First-principles data

formula & space group & functional & energy width ΔE of the hyperbolic window [eV] & average interband ε₂ between 800 and 2500 nm \\
\hline
BaAgZn3 & Fmm2 & r²SCAN & 0.00 & 49 \\
Sr3PtIn & C2/m & r²SCAN & 0.00 & 28 \\
Nb2PdCu & P4/mmm & r²SCAN & 0.00 & 41 \\
YCo$_2$Ga & R$\bar{3}$m & r²SCAN & 0.00 & 24 \\
MgPt$_2$In$_3$ & Pmc2$_1$ & r²SCAN & 0.00 & 56 \\
MgAu$_3$Ga & Pmmn & r²SCAN & 0.00 & 32 \\
Sr$_3$Zn$_4$Al$_2$ & C2/m & r²SCAN & 0.00 & 35 \\
Y$_5$Sn$_{11}$ & Immm & r²SCAN & 0.00 & 50 \\